formula, case, functional, remark, result
amorphous organosilicate dielectric (SiCOH) with a CH2 bridge fraction of 0.25 (model composition Si32C16O48H32), one CO2 molecule, transition-state theory on r2SCAN+rVV10, not checked against measurements; the glass is a bond-switching model; uncertain by an order of magnitude or more; a real film may be far more permeable; in some cells a lower path may be missing, "log10 of the permeability in mol/(m s Pa) (dilute gas, 200 °C, median over 5 cells) -19.4; log10 of the permeability in mol/(m s Pa) (dilute gas, 400 °C, median over 5 cells) -18.1"
diamond-cubic Ge, cobalt substitutional (Co_Ge), r2SCAN with HSE06 band edges, an unsure finite-size correction; this method missed its lab check on levels, zero phonon line (electron capture at charge 0) 0.54 eV